Calculated properties

compound; symmetry; case; functional; remark; result
non-crystalline InGaZnO4; -; "Ga atom (bonded to 5 O; 3.27 Å from the defect) at interstitial H (charge -1; as H on metal; nearest metals Zn at 1.7 Å, Zn at 1.7 Å, In at 2.6 Å, Ga at 3.3 Å and Zn at 3.3 Å)"; LAK on r2SCAN geometries; "such values missed their lab check; a learned potential made the glass; usually not the lowest form at this charge"; quadrupole coupling C_Q of ⁷¹Ga 13.6 MHz
interstitial oxygen near the interface between amorphous HfO2 and the underlying amorphous InGaZn4O7; -; 4.3 Å into the amorphous HfO2 from interface 1, bonded to 2 Hf + 1 O at charge +2, bonded to 3 Hf at charge -2, Fermi level at the VBM of amorphous InGaZn4O7, against O2 molecules; DFT-r2SCAN; "one site in one model; not checked against measurements"; formation energy (charge 0) 0.05 eV
NiSi (nickel silicide); Pnma; random distribution of interstitial carbon, 6.2 per 100 lattice sites, begun on the site that a learned potential chose; LDA on PBEsol geometries; "the interstitials may not be on their most stable site; many defects may have changed form on relaxing; a cell changed shape, which a film might not allow"; density of states at the Fermi level 0.33 states/(eV atom)
solid Ti(C5H4tBu)2Cl2; -; molecular crystal, space group P21, 2 formula units per primitive cell; PBE0-D4//rev-vdW-DF2; the same calculation in rev-vdW-DF2 missed its lab check on differences between like compounds; "static sublimation energy (no vibrations) 124.4 kJ/mol; sublimation enthalpy at 298 K (estimated as the static energy minus 2RT) 119.5 kJ/mol; D4 dispersion part of the static sublimation energy 118.4 kJ/mol"
uncovered (111) face of rhodium; -; "Si atom (in SiH; bonded to H, and to 3 Rh of the surface) of reacted SiH2I2 (split into SiH (on Rh), H (on Rh) and 2 × I (on Rh)), coverage 1.01 per nm²"; r2SCAN on r2SCAN+rVV10 geometries; other products may be lower; "Bader charge of Si (ground state) 1.63 e; Bader charge of Si (with the core hole, counting its charge) 0.43 e; adsorbate's gain of Bader electrons with the core hole (which overstates the charge transfer) 1.88"
F atom transfer from adsorbed AlCl3F to the Al-terminated RuAl(100) surface, leaving AlCl3*; -; -; RPBE//rev-vdW-DF2; -; activation barrier from the adsorbed reactant 0.56 eV
parallel bilayer of HfS2 on GaS in AbbA AbC stacking; -; sites lettered from the bottom, anions in capitals, strained to a common lattice; optB86b-vdW; not checked against measurements; electrostatic potential step (vacuum above minus below) -130.2 mV
ScCp3 adsorbed on Sc/Si-terminated ScSi(010) (axes c < a < b); -; -; RPBE//rev-vdW-DF2; the same calculation in rev-vdW-DF2 missed its lab check; "adsorption energy (negative if bound) -0.15 eV; formation energy (against Sc(s), CH4(g) and H2(g)) 16.93 eV"
rutile GeO2; P42/mnm; Y on Ge's site, charge -1, no free-carrier scattering, 1e20 defects/cm³; HSE06 (partly with r2SCAN force constants) + T-matrix and Boltzmann transport; "the same calculation in r2SCAN missed its lab check on dopants that give free carriers; the defect's scattering is probably a little low"; "mean phonon-defect scattering rate (1.5 THz) 47 ns⁻¹; mean phonon-defect scattering rate (2 THz) 9.2 ns⁻¹; mean phonon-defect scattering rate (3 THz) 13 ns⁻¹; mean phonon-defect scattering rate (4 THz) 88 ns⁻¹; mean phonon-defect scattering rate (6 THz) 100 ns⁻¹; mean phonon-defect scattering rate (8 THz) 130 ns⁻¹"
Ta; Im-3m; cobalt interstitial; DFT-r2SCAN; not checked against measurements; solution energy (against bulk Co) 2.56 eV
NH3 adsorbed on Ru(0001) precovered with 0.6 cymene per nm²; -; 1.59 nm² cell, cymene: p-cymene; rev-vdW-DF2; this method missed its lab check on clean surfaces; adsorption energy (negative if bound) -1.03 eV
gas-phase dissociative electron attachment e⁻ + SnHEt3 → SnHEt2 + C2H5⁻; -; -; PBE0-D3(BJ)//ωB97X-D3(BJ); not checked against measurements; thermochemical threshold energy at 0 K 3.02 eV